CuGaSe2 (copper gallium diselenide) (P6_3/mmc, No. 194) ((0001) plane strained biaxially by -1.5%) was studied in PBE+D3(BJ), where its calculated band-gap energy equals 0.00 eV. Experiment gives unstrained CuGaSe2 (chalcopyrite, I-42d) a band gap of 1.68 eV. O5WZr (P1, No. 1) was studied in PBEsol (remark: doubtful: it includes the strain energy of another functional's geometry), where its E_f equals -2.68 eV atom⁻¹. LaYLu2O6 (Pm) (+1% uniaxial strain along [100]) was studied in r2SCAN, where its calculated smallest direct gap equals 4.075 eV. ordered Sc0.5In0.5N (P4/nmm, No. 129) was studied in r2SCAN, where its CBM effective mass equals 0.36 mₑ. Within SevenNet-0 (machine-learned potential), Ge4HfN8Si (R3m, No. 160) ((10-10) plane strained biaxially by +1.6%) is found to have a volume of 10.7 Å³ per atom. Na2AgCuO4 (Amm2) (+1% biaxial strain in the (100) plane) was studied in PBE, where its strain energy per atom equals 0.546 meV/atom and its average in-plane normal stress (+ tensile, − compressive) equals 0.836 GPa. ordered Sc0.5Al0.5N (P4/mmm, No. 123) was studied in LDA, where its volume equals 9.7 Å³ per atom. Within PBE, ordered In0.5Ga0.5As0.5Sb0.5 (R3m, No. 160) (under an applied pressure of 6 GPa) is found to have a lattice constant a of 4.240 Å, a cell parameter along the c axis of 20.77 Å, a ρ of 5.873 g/cm³, an average nearest-neighbor distance of 2.507 Å, a shortest In–neighbor distance in the first coordination shell of 2.598 Å and a longest In bond length in the first coordination shell of 2.767 Å.